DFT results

Calculations on Pr2VCrO6 (P4/mmm) with SevenNet-0 (machine-learned potential) yield a volume of 12.2 Å³/atom. With MS2, we obtain for ZrNb3Si4 (#25) (remark: doubtful: it includes the strain energy of another functional's geometry) a formation energy of -0.30 eV/atom. Calculations on Cd2ZnTe3 (#44) (uniaxially strained by -0.75% along [001]) with PBEsol yield an energy relative to the unstrained cell of 0.164 meV/atom and a uniaxial stress, positive in tension of -0.217 GPa. With r²SCAN, we obtain for Ba2SrHfTi2O9 (#65) (-1% (001) biaxial strain) a volume of 12.9 Å³/atom.